DFT results

With GGA-PBEsol, we obtain for tetragonal ZnKSb (P4/nmm) a G_Hill of 13.58 GPa, an aggregate Young's modulus Y (VRH) of 34.65 GPa, a C11 of 51.06 GPa, a C12 of 19.12 GPa, a C13 of 15.54 GPa and a C33 of 34.69 GPa.

With r2SCAN+SOC, we obtain for hexagonal GaRh3 (P63/mmc) an average DOS within approximately ±0.2 eV of the Fermi level of 0.698 states/eV per atom.

With r²SCAN, we obtain for tetragonal Zn4OTeS2 (P-42m) an average electron effective mass of 0.13 m0.

With r²SCAN, we obtain for orthorhombic AgScSrTe3 (Cmcm) a volumetric mass density of 5.863 g/cm³, an average nearest-neighbour interatomic distance of 2.892 Å, an a-axis lattice constant of 4.344 Å, a b-axis lattice constant of 14.55 Å, a c lattice constant of 11.17 Å and a mean first-shell distance at the Te site of 2.987 Å.